MoIrSi [Pnma, #62], Al substituting for Si (Al_Si), 1 in 8
functional: PBEsol
substitution energy E_sub: 1.03 eV

Hg2Zn5Se7 [Imm2], Cu substituting for Hg, 1 in 4
functional: LDA
remark: doubtful: it includes the strain energy of another functional's geometry
substitution energy E_sub: 0.43 eV

MgB7 [C2/m, #12], Cl substituting for B (Cl_B) (site 1 of 5), 1 in 56
functional: r2SCAN
substitution energy E_sub: 7.39 eV

MgVO3 [Cmcm, #63], Bi substituting for vanadium (Bi_V), 1 in 8
functional: PBEsol
substitution energy E_sub: 4.04 eV

InSb-I, Ta substituting for In (Ta_In), 1 in 16
functional: TM
remark: doubtful: it includes the strain energy of another functional's geometry
substitution energy E_sub: 2.70 eV

Mg5Sc3 [Cmmm, #65], Zr substituting for Sc (Zr_Sc) (14-fold site), 1 in 12
functional: HSE06
substitution energy E_sub: 0.36 eV

ordered ZnS0.25Se0.75 [P-43m, #215], As substituting for S (As_S), 1 in 4
functional: PBEsol
substitution energy E_sub: 2.26 eV

D0c Pt3Al, Mg substituting for Al (Mg_Al), 1 in 8
functional: PBEsol
substitution energy E_sub: 0.73 eV

TiTaAl2 [P4/mmm], Zn substituting for Al, 1 in 16
functional: r2SCAN+SOC
substitution energy E_sub: 0.53 eV

GeCu2O4 [C2/c, #15], B substituting for Ge (B_Ge), 1 in 4
functional: HSE06
remark: doubtful: it includes the strain energy of another functional's geometry
substitution energy E_sub: 1.81 eV

Zr4CuAs [P4/mcc], Au substituting for Cu, 1 in 4
functional: r2SCAN
substitution energy E_sub: -0.99 eV

La2AuCu4Si3 [C222, #21], Al substituting for Si (Al_Si) (5-fold site), 1 in 9
functional: HSE06
remark: doubtful: it includes the strain energy of another functional's geometry
substitution energy E_sub: 0.56 eV

Y2AuCuSi2 [P-6m2, #187], Ni substituting for Cu (Ni_Cu), 1 in 4
functional: PBEsol
substitution energy E_sub: -0.43 eV

HfTaN2 [P-3m1, #164], Sn substituting for Hf (Sn_Hf), 1 in 9
functional: r2SCAN
remark: doubtful
substitution energy E_sub: 4.04 eV

rock-salt HfC, Au substituting for Hf (Au_Hf), 1 in 16
functional: PET-OMAD-S (machine-learned potential)
substitution energy E_sub: 6.77 eV

Mg2Cu3Ge [P63/mmc, #194], Cd substituting for Mg (Cd_Mg), 1 in 12
functional: LDA
remark: doubtful: it includes the strain energy of another functional's geometry
substitution energy E_sub: 0.46 eV

Nb9Mo7 [Pm-3m, #221], Hf substituting for Nb (Hf_Nb) (next to 7 Mo and 1 Nb), 1 in 18
functional: r2SCAN+SOC
remark: doubtful: it includes the strain energy of another functional's geometry
substitution energy E_sub: 0.35 eV

ScHfIr2 [P4/mmm, #123], Ta substituting for Sc (Ta_Sc), 1 in 8
functional: r2SCAN
substitution energy E_sub: 1.76 eV

chalcopyrite-type ZnSiP2, Ni substituting for Zn (Ni_Zn), 1 in 8
functional: BEEF-vdW
substitution energy E_sub: 0.98 eV

CaRuO4 [I41/amd, #141], Ir substituting for Ru (Ir_Ru), 1 in 8
functional: LDA
remark: doubtful: it includes the strain energy of another functional's geometry
substitution energy E_sub: 1.80 eV

HfS2Cl2, I substituting for Cl (I_Cl) in a sheet, 1 in 12
functional: HSE06
substitution energy E_sub: 1.09 eV

ordered Hg0.5Zn0.5Se [I-42d, #122], In substituting for Hg (In_Hg), 1 in 10
functional: PET-OMat-S (machine-learned potential)
substitution energy E_sub: -0.64 eV

HfNbSn2S8 [P3m1, #156], Br substituting for S (Br_S) (site 7 of 8), 1 in 24
functional: r2SCAN
remark: doubtful: it includes the strain energy of another functional's geometry
substitution energy E_sub: 0.29 eV

Al6P5Sb [P3m1, #156], S substituting for P (S_P) (site 5 of 5), 1 in 15
functional: SevenNet-l3i5 (machine-learned potential)
substitution energy E_sub: -0.32 eV